First-principles data

Crystal, Symmetry, Theory, Bulk modulus [GPa]
Ru4ScGe2, P4_2/mnm, DFT (PBEsol), 211
Ag2S, Cmcm, r²SCAN+rVV10, 46